With r2SCAN, we obtain for an O vacancy near the SiO2/GaN interface, polar faces of GaN (0.7 Å from the Ga-face GaN (0001) interface (interface 1) into the amorphous SiO2) (remark: one site in one model; the same calculation in HSE06 missed its lab check) a transition level above valence band of GaN (+2/0) of 1.18 eV.